Calculated properties

When the gas-phase dissociative electron attachment e⁻ + GeH3Et → GeH2Et + H⁻ is calculated with PBE0-D3(BJ)//ωB97X-D3(BJ) (remark: not checked against measurements), the thermochemical threshold at 0 K is 2.87 eV.

We ran r2SCAN on Si on Hf's site next to interstitial O in HfZrO4 (Pc) (polar orthorhombic phase, Hf and Zr in alternate (001) planes, charge 0, C1 symmetry) (remark: the structure may be metastable in r2SCAN) and found that its oxygen–oxygen bond distance in the defect centre is 1.433 Å, its interatomic distance d_Si–O from the defect Si, averaged over 3 adjacent O atoms is 1.774 Å and its net integrated spin magnetization is 0 Bohr magnetons.

When an O atom (neighbours In at 2.12 Å (which has 4 O), In at 2.20 Å (5 O), Ga at 2.21 Å (4 O), In at 2.44 Å (5 O); 3.09 Å from the defect) at an O vacancy (charge +1; the missing O was bonded to 2 Ga and 1 Zn; nearest metals Ga at 1.8 Å, Zn at 2.1 Å, Ga at 2.5 Å, In at 3.4 Å and In at 3.7 Å) in InGaZnO<sub>4</sub> in a low-density amorphous state at 5.24 g/cm³ is calculated with HSE06 on r²SCAN geometries (remark: a learned potential made the glass; this form is never the stable one in HSE06), the atomic s spin population ρ<sub>s</sub> in the PAW sphere is 0.008 electrons and the p-projected spin density integrated over the atomic PAW sphere is 0.064 electrons.

We ran r²SCAN+rVV10 on a surface Ni atom (bonded to H and 4 Si, and to Si of the adsorbate; 0.2 Å above the adsorbate-free surface's top heavy atom) beside intact adsorbed SiH4 on clean NiSi(010) surface (indexed in Pnma with b as the shortest axis) (coverage 0.89 per nm²) (remark: the thin slab distorts; the surface is metastable, as it has a lower form; at best metastable, as a reacted form is lower) and found that its bonded Ni–H distance is 1.59 Å, its shortest Ni-Si bond distance is 2.27 Å, its max. Ni-Si bond distance is 2.39 Å and its Ni(surface)-Si(adsorbate) bond distance is 2.36 Å.

We ran scalar-relativistic r²SCAN on an isolated pair of neutral Zn and Nb atoms (lowest electronic state found, positive if the Nb end is positive) and found that its dipole moment at a separation of 1.3 Å is 4.82 D, its dipole moment at a separation of 1.4 Å is 2.29 D, its dipole moment at a separation of 1.5 Å is 2.40 D, its dipole moment at a separation of 1.6 Å is 2.32 D, its dipole moment at a separation of 1.8 Å is 1.87 D and its dipole moment at a separation of 2 Å is 1.24 D.

When dissociation of adsorbed SiBrI into SiI* and Br* on Si-terminated Mo<sub>3</sub>Si(110) is calculated with harmonic transition-state theory on rev-vdW-DF2 (remark: this method missed its lab check on barriers), the decadic logarithm of the forward rate coefficient in s⁻¹ at 200 °C is 9.1, the decadic logarithm of the forward rate coefficient in s⁻¹ at 300 °C is 9.8, the decadic logarithm of the forward rate coefficient in s⁻¹ at 400 °C is 10.2 and the log10 of the reverse rate constant in s⁻¹ at 300 °C, per site at unit coverages is 9.8.

We ran binary-encounter-Bethe (BEB) theory on Hartree-Fock orbitals with an ωB97M-V threshold on gaseous Ru(PF3)2 (name: bis(trifluorophosphine)ruthenium) (remark: not checked against measurements; Hartree-Fock's electronic state may differ from DFT's; a ground state's spin is unsure) and found that its electron-impact ionisation rate coefficient for Maxwellian electrons at kT = 2 eV is 3.9e-16 m³/s, its electron-impact ionisation rate coefficient for Maxwellian electrons at kT = 3 eV is 2.6e-15 m³/s, its electron-impact ionisation rate coefficient for Maxwellian electrons at kT = 5 eV is 1.5e-14 m³/s and its electron-impact ionisation rate coefficient for Maxwellian electrons at kT = 10 eV is 8.3e-14 m³/s.

We ran r2SCAN on an In atom (neighbours O at 2.04, 2.08, 2.09 and 2.09 Å; H at 2.21 Å; nearest metal Zn at 3.12 Å; 2.21 Å from the defect) at interstitial H (charge 0; as H on metal; nearest metals Zn at 2.0 Å, In at 2.2 Å, Zn at 2.6 Å, In at 2.8 Å and In at 3.1 Å) in amorphous mixed oxide of indium, gallium and zinc in the atomic proportions 4:1:1 (remark: a learned potential made the glass; the structure isn't a minimum in HSE06; this method's Ga and In couplings were 30 to 70% too small in two measured radicals; the isotropic part lacks core polarization; this form is never the stable one in HSE06) and found that its Fermi contact term for ¹¹⁵In is -307 MHz, its ¹¹⁵In hyperfine interaction along the principal axis of weakest coupling is -286 MHz, its ¹¹⁵In hyperfine interaction along the principal axis of second-strongest coupling is -315 MHz and its principal value of A(¹¹⁵In) with the largest magnitude is -320 MHz.

When a threefold-coordinated C atom with one dangling bond and three Si neighbours, near the interface between SiO<sub>2</sub> and the polar (0001) and (000-1) faces of 4H-SiC (model no. 4) (0.8 Å into the 4H-SiC from interface 2, the C face, (000-1), of 4H-SiC against SiO2, total charge 0, reaction: C• + H2 → C-H + H) is calculated with RPBE + transition-state theory with a kT/h prefactor (remark: one path at one site in one model; the same calculation in HSE06 missed its lab check), the log10 of the zero-point-energy-corrected forward reaction frequency in Hz (s⁻¹) at 125 °C is 9.7 and the log10 of the zero-point-energy-corrected forward reaction frequency in Hz (s⁻¹) at 400 °C is 11.3.

We ran a mean-field microkinetic model on rev-vdW-DF2 (worse than guessing on published processes) on thermal ALD of Ir on Ir(111) from Ir(MeCp)(chd), then HI, then H2 (doses: 10 Pa for 2 s then 100 Pa for 10 s then 100 Pa for 10 s, with 5 s purges, chd: 1,3-cyclohexadiene) (remark: this model missed its lab check; the model has no sink for the precursor's carbon, so any that stays limits growth; no growth of Ir, with solid C favoured; that may be false, as this functional puts deposition too far uphill) and found that its net GPC (Ir, 100 °C) is 0.00 atoms/nm² and its net GPC (Ir, 200 °C) is 0.00 atoms/nm².

When the reaction [WO<sub>2</sub>(OH)<sub>2</sub>(H<sub>2</sub>O)<sub>2</sub>] ⇌ [WO<sub>3</sub>(OH)]⁻ + 2 H<sub>2</sub>O + H⁺ in aqueous solution is calculated with PBE0-D3(BJ)/SMD//B3LYP-D4 with 12 explicit outer waters (remark: the same calculation in ωB97M-V/SMD missed its lab check; the method's mean absolute error on like measurements is 2.2 log units), the pKa value at 25 °C is 0.0.

We ran r2SCAN on an O atom (bonded to 3 In; 3.34 Å from the defect) at an O vacancy (charge 0; the missing O was bonded to 3 In; nearest metals In at 1.7 Å, In at 1.8 Å, In at 2.8 Å, In at 3.3 Å and In at 3.7 Å) in amorphous In-Zn oxide (In:Zn = 2:1) (remark: not checked against measurements; a learned potential made the glass; with the core hole its sign may differ) and found that its initial-state O 1s core-level binding energy shift relative to the O average in the defect-free film is -0.32 eV and its initial-state O 1s core-level binding energy shift relative to the same atom in the defect-free structure is 0.10 eV.